Calculated properties

formula & space group & system & functional & remark & result \\
\hline
Ge2TeSe & R-3m & (10-11) surface, ending in half a plane of Se over Ge, from the bulk band edges & HSE06 & - & E_vac − E_CBM 3.98 eV \\
Bi2(SeO3)3 & P21/c & Pb on Bi's site, site 4e at 0.33 0.13 0.69 & r2SCAN with HSE06 band edges & - & unpaired-electron count n_unp at a net charge of +1 0.00; unpaired-electron count n_unp at a net charge of 0 1; unpaired-electron count n_unp at a net charge of -1 0.00 \\
(001) Hf2Ni3Si4 surface & Cmce & terminated by Si over Hf & r2SCAN & - & E_vac − EF 4.31 eV \\
fluorite-type PtSn2 & - & neutral tin vacancy (VSn), μ_Sn at the Sn-rich limit & r2SCAN & - & unrelaxed defect formation energy 1.09 eV; change in total magnetic moment 0.0 μ_B \\
(001) K3CaHP2O8 surface & C2/m & terminated by half a layer of KH over O & r2SCAN & - & filled surface-state level above Ev 0.49 eV; mean tensile surface stress (τ11 + τ22)/2 0.2 N/m \\
Ti4Ge3Si & P21/m & neutral silicon vacancy (VSi), μ_Si at the Si-rich limit & r2SCAN & - & defect formation enthalpy ΔHf 2.40 eV \\
4H-silicon carbide & - & complex formed by vanadium substituting for silicon and gallium substituting for silicon & HSE06 & shallow levels aren't counted & highest stable q 0 e; lowest stable net charge -2 e \\
monoclinic hafnium oxide & P21/c & carbon–carbon defect pair (CO–CO) & r2SCAN & a level of C_O–C_O may be missing & metastable (+2/+3) defect level above the top of the valence band 0.06 eV; metastable (−3/−2) defect level above the top of the valence band 4.65 eV; metastable (−4/−3) defect level above the top of the valence band 3.21 eV \\
Co2Fe0.5Ti0.5Ga & Fm-3m & random substitutional alloy & r2SCAN & - & average sphere-integrated spin moment magnitude per Co atom 1.07 μ_B; average sphere-integrated spin moment magnitude per Fe atom 2.97 μ_B; average sphere-integrated spin moment magnitude per Ti atom 0.38 μ_B \\
MgCo2Si & P4/mmm & (100) surface, ending in half a plane of MgSi over 2 Co & r2SCAN & - & surface formation energy 2.20 J/m² \\
double perovskite Ca2ScSbO6 & - & praseodymium substituting for calcium (PrCa), defect formation energy minimized over growth conditions & r2SCAN with HSE06 band edges & - & charge-state +1 formation energy (EF at the VB maximum) -3.33 eV; charge-state -1 formation energy (EF at the VB maximum) 6.56 eV \\
BaSi7N10 & Pc & nitrogen vacancy (VN), at (0.22, 0.16, 0.34), Wyckoff 2a & r2SCAN with HSE06 band edges & further charges may be stable & ZPL (h⁺ capture at q = 0) 3.18 eV; relaxation energy E_rel (hole capture, initial charge 0) 1.00 eV; mean phonon energy of the q → q + 1 hole-capture transition with q = 0 71 meV; lower bound on the Huang–Rhys factor S for hole capture in charge state 0 14.0; classical barrier ΔEb for non-radiative hole capture in the 0 charge state 1.19 eV; peak emission energy Eem for hole capture at charge 0 (if radiative) 2.18 eV \\